third transition state in the aqueous cleavage of the Si-Si bond of SiH2(OH)-SiH3 (a cluster model of silicon) by water (helped by NH3), 3 further explicit waters, etchant at 1 mol/L, associative path; at this point: H transfer by B3LYP-D4/C-PCM -> Si-Si distance (bond to the leaving group) 4.033 Å, magnitude of the imaginary frequency 1046 cm-1
first intermediate along the aqueous F⁻-mediated breaking of the Si-Si bond in Si(SiH3)F2-SiH3 (model cluster for silicon), 2 further explicit waters, etchant at 1 mol/L, associative path; at this point: adduct by B3LYP-D4/C-PCM -> Si-Si distance (bond to the leaving group) 2.354 Å
third first-order saddle point for HF2⁻-induced rupture of the Si-Si bond in a SiF3-SiH2SiH3 cluster representing silicon, in aqueous solution, 3 further explicit waters, etchant at 1 mol/L, associative path; at this point: Si-Si breaks and H transfer by B3LYP-D4/C-PCM -> Si-Si distance (bond to the leaving group) 3.190 Å, magnitude of the imaginary frequency 115 cm-1
first intermediate in the aqueous oxidation of the Si-Si bond of Si(OH)2-Si on an edge of a ten-atom cage cut from silicon and capped with H, as on a (100) face (a cluster model of silicon) by H2O2 with F⁻, 3 further explicit waters, etchant at 1 mol/L, its parts already together, multistep oxidation; at this point: adduct by B3LYP-D4/C-PCM -> Si-Si distance (bond to the leaving group) 2.461 Å, Si-F distance (new bond) 1.836 Å, angle between the new bond and the bond to the leaving group 174 degrees
second intermediate in the aqueous cleavage of the Si-Si bond of Si(OH)3-SiF3 (a cluster model of silicon) by HF, 3 further explicit waters, etchant at 1 mol/L, associative path; at this point: with the bond broken and a new group on the center by B3LYP-D4/C-PCM -> Si-Si distance (bond to the leaving group) 4.079 Å, Si-F distance (new bond) 1.604 Å, angle between the new bond and the bond to the leaving group 156 degrees
second transition state in the aqueous oxidation of the Si-Si bond of SiF3-SiH2PH2 (a cluster model of phosphorus-doped silicon) by H2O2, 3 further explicit waters, etchant at 1 mol/L, multistep oxidation; at this point: H transfer by B3LYP-D4/C-PCM -> Si-Si distance (bond to the leaving group) 2.352 Å, magnitude of the imaginary frequency 467 cm-1
third transition state in the aqueous cleavage of the Si-Si bond of SiF3-SiH2OH (a cluster model of silicon) by F⁻, 3 further explicit waters, etchant at 1 mol/L, associative path; at this point: 4 H transfers by B3LYP-D4/C-PCM -> Si-Si distance (bond to the leaving group) 6.069 Å, magnitude of the imaginary frequency 414 cm-1
second transition state in the aqueous cleavage of the Si-Si bond of Si(OH)F-Si on an edge of a ten-atom cage cut from silicon and capped with H, as on a (100) face (a cluster model of silicon) by NH2O⁻, 3 further explicit waters, etchant at 1 mol/L, associative path; at this point: Si-Si breaks by B3LYP-D4/C-PCM -> Si-Si distance (bond to the leaving group) 2.959 Å, magnitude of the imaginary frequency 40 cm-1
the first intermediate in the aqueous cleavage of the Si-Si bond of Si(OH)3-Si(SiH3)2GeH3 (a cluster model of SiGe) by water, 3 further explicit waters, in pure water, associative path; at this point: adduct by B3LYP-D4/C-PCM -> Si-Si distance (bond to the leaving group) 2.355 Å
transition state of the gas-phase oxidative addition Ru(Me-amd)2(CO) + Si2H6 → Ru(Me-amd)2(SiH3)2(CO), singlet path; Me-amd: N,N'-dimethylacetamidinate by ωB97X-D3(BJ) -> Si-Si distance (breaking bond) 2.35 Å, Si-Si Mayer bond order (breaking bond) 0.90, Ru-Si distance (shorter forming bond) 2.96 Å, Ru-Si Mayer bond order (shorter forming bond) 0.11, Ru-Si distance (longer forming bond) 3.12 Å, Ru-Si Mayer bond order (longer forming bond) 0.07
second transition state in the aqueous cleavage of the Si-Si bond of SiF3-Si(SiH3)2GeH3 (a cluster model of SiGe) by F⁻, 3 further explicit waters, etchant at 1 mol/L, associative path; at this point: Si-O forms by B3LYP-D4/C-PCM -> Si-Si distance (bond to the leaving group) 2.367 Å, magnitude of the imaginary frequency 60 cm-1, Si-O distance (forming bond) 2.656 Å, angle between the forming bond and the bond to the leaving group 81 degrees
the intermediate in the aqueous cleavage of the Si-Si bond of SiH2(SiH3)-SiH3 (a cluster model of silicon) by HF2⁻, 1 further explicit water, etchant at 1 mol/L, associative path; at this point: adduct by B3LYP-D4/C-PCM -> Si-Si distance (bond to the leaving group) 2.343 Å, Si-F distance (new bond) 2.000 Å, angle between the new bond and the bond to the leaving group 90 degrees
first transition state in the aqueous cleavage of the Si-Si bond of SiH2(NH2)-SiH3 (a cluster model of silicon-rich nitride) by water, 3 further explicit waters, in pure water, associative path; at this point: Si-O forms and 4 H transfers by B3LYP-D4/C-PCM -> Si-Si distance (bond to the leaving group) 2.345 Å, magnitude of the imaginary frequency 911 cm-1, Si-O distance (forming bond) 2.245 Å, angle between the forming bond and the bond to the leaving group 86 degrees
transition state in the aqueous cleavage of the Si-Si bond of SiH(OSiH3)(SiH3)-SiH3 (a cluster model of silicon's native oxide) by acid hydrolysis with H3O⁺, 3 further explicit waters, etchant at 1 mol/L, direct path with no adduct; at this point: Si-O forms, Si-Si breaks and 2 H transfers by B3LYP-D4/C-PCM -> Si-Si distance (bond to the leaving group) 3.124 Å, magnitude of the imaginary frequency 227 cm-1, Si-O distance (forming bond) 1.807 Å, angle between the forming bond and the bond to the leaving group 172 degrees
second intermediate in the aqueous cleavage of the Si-Si bond of SiF3-SiH3 (a cluster model of silicon) by OH⁻ with N(CH3)4⁺, 3 further explicit waters, etchant at 1 mol/L, its parts already together, associative path; at this point: with the bond broken and a new group on the center by B3LYP-D4/C-PCM -> Si-Si distance (bond to the leaving group) 4.390 Å, Si-O distance (new bond) 1.573 Å, angle between the new bond and the bond to the leaving group 79 degrees
the first transition state in the aqueous cleavage of the Si-Si bond of Si(OH)3-SiH2BH3⁻ (a cluster model of boron-doped silicon) by OH⁻, 3 further explicit waters, etchant at 1 mol/L, associative path; at this point: Si-O forms by B3LYP-D4/C-PCM (remark: continuum solvation is poor at so high a charge) -> Si-Si distance (bond to the leaving group) 2.343 Å, magnitude of the imaginary frequency 157 cm-1, Si-O distance (forming bond) 2.368 Å, angle between the forming bond and the bond to the leaving group 84 degrees
third transition state in the aqueous cleavage of the Si-Si bond of Si(SiH3)2F-SiH3 (a cluster model of silicon) by water (helped by H3PO4), 3 further explicit waters, etchant at 1 mol/L, associative path; at this point: 2 H transfers by B3LYP-D4/C-PCM -> Si-Si distance (bond to the leaving group) 4.146 Å, magnitude of the imaginary frequency 784 cm-1